r2SCAN gives tin-119 Mössbauer spectra of Cu2SnS2 (space group #6) an isomer shift at Sn nuclei (CaSnO3 or SnO2 standard) of 3.53 mm/s, a tin quadrupole splitting Δ of 1.07 mm/s, a Vzz(Sn) of -12.8 ×10²¹ V/m² and an EFG asymmetry parameter η at the Sn site of 0.15.

r2SCAN predicts that tin-119 Mössbauer spectra of HfPd8Sn2 (space group #12) has an isomer shift at Sn nuclei (CaSnO3 or SnO2 standard) of 1.61 mm/s, a tin quadrupole splitting Δ of -0.91 mm/s, a Vzz(Sn) of 9.88 ×10²¹ V/m² and an EFG asymmetry parameter η at the Sn site of 0.84.

r2SCAN+rVV10 gives tin-119 Mössbauer spectra of La6SnBi5 (space group #12) an isomer shift at Sn nuclei (CaSnO3 or SnO2 standard) of 2.06 mm/s and a tin quadrupole splitting Δ of -0.11 mm/s.

r2SCAN gives tin-119 Mössbauer spectra of MgCuSn (space group #189) an isomer shift at Sn nuclei (CaSnO3 or SnO2 standard) of 2.01 mm/s, a tin quadrupole splitting Δ of 1.14 mm/s, a Vzz(Sn) of -12.2 ×10²¹ V/m² and an EFG asymmetry parameter η at the Sn site of 0.92.

r2SCAN+rVV10 gives tin-119 Mössbauer spectra of TlInSnBr4 (space group #63) an isomer shift at Sn nuclei (CaSnO3 or SnO2 standard) of 4.04 mm/s, a tin quadrupole splitting Δ of 0.04 mm/s, a Vzz(Sn) of -0.53 ×10²¹ V/m² and an EFG asymmetry parameter η at the Sn site of 0.24.

r2SCAN predicts that tin-119 Mössbauer spectra of Au4SnSb3 (space group #44) has an isomer shift at Sn nuclei (CaSnO3 or SnO2 standard) of 2.63 mm/s, a tin quadrupole splitting Δ of -0.38 mm/s, a Vzz(Sn) of 4.53 ×10²¹ V/m² and an EFG asymmetry parameter η at the Sn site of 0.11.

r2SCAN gives tin-119 Mössbauer spectra of Mg5Ag6Sn (space group #65) an isomer shift at Sn nuclei (CaSnO3 or SnO2 standard) of 1.90 mm/s, a tin quadrupole splitting Δ of -0.16 mm/s, a Vzz(Sn) of 1.85 ×10²¹ V/m² and an EFG asymmetry parameter η at the Sn site of 0.69.

r2SCAN gives tin-119 Mössbauer spectra of SrSnO3 (space group #148) an isomer shift at Sn nuclei (CaSnO3 or SnO2 standard) of 0.20 mm/s, a tin quadrupole splitting Δ of -0.16 mm/s, a Vzz(Sn) of 1.97 ×10²¹ V/m² and an EFG asymmetry parameter η at the Sn site of 0.00.